Crystal	Space group	System	Theory	Remark	Result
Ga2O3 in the amorphous state	-	Ga atom (with a share of the trapped electrons; neighbours O at 1.95, 1.97 and 1.98 Å; nearest metal Ga at 2.46 Å; 2.45 Å from the defect) at an O vacancy holding one H (charge -1; as H on metal; the missing O was bonded to 3 Ga; nearest metals Ga at 1.7 Å, Ga at 1.8 Å, Ga at 2.5 Å, Ga at 3.0 Å and Ga at 3.7 Å)	r2SCAN ΔSCF	not checked against measurements; a learned potential made the glass; metals trap two of the electrons, and in HSE06 such forms are almost never as stable as charge +1; without the cell's charged background, about 0.2 eV higher per unit of positive charge	Ga 2p XPS binding energy shift vs. the mean over Ga atoms in the defect-free film -0.06 eV
bare Ge(100) p(2×2) surface with tilted dimers	-	C atom (bonded to H and 2 C; one of 5 alike) of intact adsorbed aniline, adsorbed at a surface density of 0.78 × 10¹⁴ per cm²	HSE06 ΔSCF on r2SCAN+rVV10 geometries	less sure, as electrons probably drifted into a level that the hole pulls down	E_B(C 1s) (adsorbate-free surface E_vac = 0, calibrated to one experimental line) 290.01 eV
Br⁻ formation via the gas-phase ion-pair process LuBr + e → Br⁻ + Lu⁺ + e	-	-	ωB97M-V//ωB97X-D3(BJ)	not checked against measurements	thermodynamic threshold energy at 0 K 6.89 eV
4H-SiC	-	substitutional molybdenum impurity at the silicon site, 4H, Si(k) site, q = +2, defect concentration 1×10²⁰ cm⁻³, free-carrier scattering neglected, directionally averaged	r2SCAN + T-matrix and Boltzmann transport	this method missed its lab check on dopants that give free carriers; the defect's scattering is probably a little low	lattice contribution to the thermal conductivity at 200 K 268 W m⁻¹ K⁻¹; lattice contribution to the thermal conductivity at 400 K 124 W m⁻¹ K⁻¹; lattice contribution to the thermal conductivity at 600 K 86.2 W m⁻¹ K⁻¹
aq. reaction producing CH3COOH + GeF(GeH3)2(OGeH3) from CH3C(O)OOH + GeF(GeH3)3	-	un-ionized molecules at 1 M in pure water, without explicit solvation	ωB97M-V/SMD//B3LYP-D4	checked against only a few measurements	Δ_rG(25 °C) -369.7 kJ/mol; ΔE_elec of reaction -372.9 kJ/mol
Rh	Fm-3m	Rh-site Cr impurity at the 60° dislocation (b = 1/2⟨110⟩), 1/2⟨110⟩(111) slip system, dislocation line along ⟨110⟩, one defect every 8.0 Å along the dislocation	RPBE on PBEsol geometries	the same calculation in r2SCAN missed its lab check in other metals	segregation energy to the dislocation, sign chosen so that positive means attraction 0.13 eV
monoclinic HfO2	P21/c	substitutional nitrogen impurity at the oxygen site complexed with a fluorine interstitial defect, charge -1, spin 1/2, on the O site with 3 Hf at a mean 2.08 Å, about C1 symmetry, nucleus: Hf with 7 O at 2.04 to 2.25 Å, 4.37 Å from the atom with the most spin	hybrid DFT (HSE06)	this charge is never the stable one	Voronoi atomic spin population ρ 0.004 electrons; local p-channel spin population (PAW-sphere projection) 0.001 electrons; atomic d spin population ρ_d (PAW sphere) 0.003 electrons
gas-phase dissociative ionization e⁻ + SnCl3(OSiMe3) → SnCl3⁺ + OSiMe3 + 2 e⁻	-	-	B2GP-PLYP-D3(BJ)//ωB97X-D3(BJ)	not checked against measurements	thermodynamic threshold energy at 0 K 12.67 eV
bare RuAl(110)	-	W atom (bonded to 6 F, and to Ru of the surface) of intact adsorbed WF6, coverage 1.00 per nm²	r2SCAN ΔSCF on r2SCAN+rVV10 geometries	its lab check passed, but had no case like this; partly dissociated, with a bond stretched by over 18%; its calibration, in a metal, may not carry over; at best metastable, as a reacted form is lower; less sure for a transition metal in a compound	Fermi-referenced W 4f7/2 XPS binding energy calibrated to a single measured peak 34.01 eV
unmodified molybdenum (110)	-	ordered monolayer of the sulfonic acid C4H10O3S (R-SO3H → RSO3* + ½ H2, R = butyl)	rev-vdW-DF2	not checked against measurements; a small difference, which magnifies errors	grafting energy per additional molecule between grafting densities of 3.58 and 4.09 nm⁻² (negative = favourable) -3.0 eV; grafting energy per additional molecule between grafting densities of 4.09 and 4.77 nm⁻² (negative = favourable) -2.7 eV
SiH2F2(a) → SiH2F(a) + F(a) on the (110) face of CsCl-prototype RuSi terminated by both Ru and Si	-	-	RPBE//rev-vdW-DF2	not checked against measurements	reaction energy relative to isolated adsorbed species, without coadsorbate interactions 0.67 eV
amorphous In-Ga-Zn oxide (In:Ga:Zn = 10:1:1)	-	O atom (bonded to 2 In and 1 Ga; 3.04 Å from the defect) at interstitial H (charge +1; as a hydroxyl; nearest metals In at 2.5 Å, In at 2.6 Å, In at 2.8 Å, In at 2.9 Å and In at 2.9 Å)	LAK on r2SCAN geometries	such values missed their lab check; a learned potential made the glass; the structure isn't a minimum in HSE06; includes a lasting rearrangement of the glass	¹⁷O quadrupolar coupling constant C_Q 3.37 MHz
amorphous Al2O3 between TaN(001) electrodes with 4.8 more O per nm²	-	O atom (bonded to 3 Al at 1.81 to 1.86 Å; 5.1 Å into the amorphous Al2O3 from the electrode's outer plane) in a stack	LAK ΔSCF on r2SCAN geometries	atoms' shifts narrowly missed their lab check; one small model of the interface; the stack has a lower, rebuilt form; the oxide's binding energies are probably too high	XPS binding energy of O 1s with respect to the Fermi level, calibrated to a single experimental line 532.28 eV
BN	F-43m	substitutional zinc impurity at the boron site, ground-state configuration in each charge state	DD-r2SCAN	not checked against measurements	defect relaxation volume for q = 0 9.5 Å^3; rate of change of formation energy with (001) in-plane biaxial tensile strain at charge 0 -382 meV/%; lowest slope of formation energy vs. tensile strain among defect orientations, uniaxial stress along [110], charge 0 -222 meV/%; strain derivative of the defect formation energy for uniaxial stress along [110] (tensile strain positive), charge state 0, maximum over defect orientations -164 meV/%
amorphous In-Ga-Zn-O (In:Ga:Zn = 3:1:1)	-	O atom (bonded to 2 In, 1 Ga and 1 Zn; 3.00 Å from the defect) at an O vacancy holding two H (charge +2; as one H on metal and a hydroxyl; the missing O was bonded to 3 In and 1 Ga; nearest metals Ga at 1.7 Å, In at 2.3 Å, In at 2.6 Å, In at 2.9 Å and In at 3.3 Å)	DFT (r2SCAN)	such values missed their lab check; a learned potential made the glass	¹⁷O quadrupolar coupling constant C_Q -1.49 MHz; η (EFG) 0.69
diamond cubic Si	-	cobalt substitutional, charge -1, spin 1, about Cs symmetry, nucleus: Si with 4 Si at 2.34 to 2.36 Å, 3.9 Å from the atom with the most spin	DD-PBE0 on HSE06 geometries	the isotropic part lacks core polarization	isotropic hyperfine interaction with the ²⁹Si nucleus -10.1 MHz; ²⁹Si anisotropic hyperfine parameter b (with A∥ = a + 2b) -1.54 MHz
amorphous In-Ga-Zn-O (In:Ga:Zn = 1:1:2)	-	Ga atom (neighbours O at 1.85, 1.88, 1.95, 1.96 and 2.01 Å; nearest metal Zn at 2.80 Å), sample 1, generated by quenching, no defect introduced	r2SCAN ΔSCF	not checked against measurements; a learned potential made the glass	Ga 2p XPS binding energy shift vs. the mean over Ga atoms in the defect-free film -0.20 eV
tetragonal-phase ZrO2 with space group P42/nmc	-	ε_xx = ε_yy = +3% referred to the polar phase's (101) plane, this phase's own lowest-energy orientation	r2SCAN+rVV10	this method missed its lab check; the tetragonal cell is distorted, and is tetragonal only on average	mean static k value at fixed strain 30.2; static ε_zz at fixed strain, z along the film normal and the fourfold axis at about 45° to z 26.2; minimum principal static dielectric constant (clamped, constant strain) 18.9; intermediate principal static dielectric constant at constant strain 34.4; largest principal static ε_r at constant strain 37.2
the gas-phase dissociative electron attachment e⁻ + BMe2Br → BMeBr + CH3⁻	-	-	CCSD(T)//ωB97X-D3(BJ)	not checked against measurements	thermodynamic threshold energy at 0 K 4.38 eV
HCl-modified H:Si0.5Ge0.5(100)-(2×1) (0.8 added HCl/nm², originally one H per dimer atom)	-	recoil ejection of Cl from the surface, 1.22 nm² slab at 0 K, outermost Cl launched along the outward normal, 1 bond to substrate Si	DFT (r2SCAN)	not checked against measurements	energy required to fully detach neutral Cl without re-optimisation of any atomic positions 4.15 eV
dissociative ionization of gaseous WClBr into WBr + Cl⁺ + 2 e⁻ by electron impact	-	-	CCSD(T)//ωB97X-D3(BJ)	not checked against measurements; a ground state's spin is unsure	thermodynamic threshold energy at 0 K 17.38 eV
the reaction MoO2(NH)Cl2* → MoO2(NH)Cl* + Cl* on Mo/N-terminated β-Mo2N(001)	-	-	harmonic transition-state theory on optB88-vdW//rev-vdW-DF2	the same calculation in rev-vdW-DF2 missed its lab check on barriers	log10 of the forward rate constant in s⁻¹ at 200 °C 12.0; log10 of the forward rate constant in s⁻¹ at 300 °C 12.2; log10 of the forward rate constant in s⁻¹ at 400 °C 12.3
In2O3 (Ia-3) with Ta on 3.12% of the In sites (9.5×10²⁰ cm⁻³)	-	periodic array of neutral dopants, site beside 6 O, at the undoped r2SCAN lattice, site symmetry 2, no spin-orbit coupling	HSE06 on r2SCAN geometries	this method missed its lab check; another form is close in energy, and other methods may prefer it	calculated change in E_g on adding as many electrons to the undoped host in jellium -0.215 eV; optical band gap widening (undoped host, same electron concentration, jellium background) 1.595 eV; m*_e,opt of the undoped host at matched carrier density with jellium compensation 0.426 mₑ; bare free-carrier plasmon energy of the impurity-free host with the same number of added electrons in jellium 2.48 eV
GaAs	F-43m	ordered alloy formed by replacing 1 out of every 8 Ga atoms with Al, charge-neutral Ga7AlAs8 cell with F-43m symmetry	DFT-PBEsol	-	average lattice constant a (per host unit cell) 5.663 Å
ordered Hf0.5Zr0.5O2	Pc	manganese interstitial defect, alloy with ordered site occupancies, in the most stable geometry found along its diffusion pathway	DFT-PBEsol	a rival form or path lies close; not checked against measurements	relaxation volume in charge state +3 with the Fermi level at the valence band maximum 13.0 Å^3; relaxation volume for q = +3, E_F at the CBM 19.8 Å^3
fcc Rh(111) / 1 atomic plane of rock-salt TiN(001) / fcc Rh(111) junction	-	stacking sequence from the bottom, 16:11:16 surface-cell match, coherency strain at most 1.6%, relative azimuthal rotation of close-packed rows between neighbours 4° then 4°, twin relationship between the leads	DFT (r2SCAN)	this method missed its lab check; an idealized interface; it has moments that may be an artifact	interface work of adhesion, TiN/top Rh 2.24 J/m^2
one Mo atom on free-standing monolayer 1H-MoS2 with Re in place of one Mo	-	-	rev-vdW-DF2 on r2SCAN+rVV10 geometries	not checked against measurements; assumes that the spin changes freely; a lower state that displaces an atom of the sheet isn't counted	permeation barrier across the sheet, referenced to the lowest-energy site 2.53 eV
C at the (11-23)[1-100] symmetric tilt grain boundary in hcp Ru	-	substituting for Ru on the boundary plane, one solute atom per 0.83 nm²	DFT (r2SCAN)	this method missed its lab check; the solute relaxes over 1 Å off that site	solute trapping energy relative to an interstitial site in bulk Ru, negative if trapped 0.37 eV
[Co(C5H7O2)(H2O)4]⁺(aq)	-	octahedral, quartet, ligand bound by 2 carbonyl O; ligand, in any protonation state: acetylacetonate	ωB97M-V/SMD//B3LYP-D4 with 12 explicit outer waters	-	total IAO charge on the outer water molecules 0.24 e
monoclinic HfO2, space group P21/c, doped with magnesium (3.12% of cation sites) and containing 1.56% compensating oxygen vacancies	-	epitaxially strained to the (111) plane of the polar phase at -1% biaxial strain, in its own lowest-energy orientation, single Hf31MgO63 SQS	r2SCAN+rVV10	not checked against measurements; the monoclinic phase is strongly distorted	mean static k value at fixed strain 21.7; clamped out-of-plane static permittivity, long axis ≈55° and twofold axis ≈55° from the film normal, normal within its acute angle 19.5; mean optical dielectric constant 4.50; minimum principal static dielectric constant (clamped, constant strain) 14.8; intermediate principal static dielectric constant at constant strain 20.5; largest principal static ε_r at constant strain 29.7
CF4 adsorbate on a hydroxylated Y2O3(111) surface (bixbyite structure) with a bridging OH coverage of 3.1 per nm²	-	non-dissociative adsorption, θ = 0.52 nm⁻²	r2SCAN+rVV10	not checked against measurements	binding energy to the surface (negative if bound) -0.40 eV
Pbca ZrO2 doped with 6.25% Ge on the cation sublattice plus 3.12% uncompensated vacancies on the O sublattice	-	zero stress, one Zr30Ge2O62 special quasirandom structure (SQS)	HSE06 on r2SCAN+rVV10 geometries	not checked against measurements	shift of the highest occupied level from its position in the polar Pca2_1 phase, using anion alignment -0.03 eV; ΔE_CBM vs polar Pca21 phase (anion alignment) -0.02 eV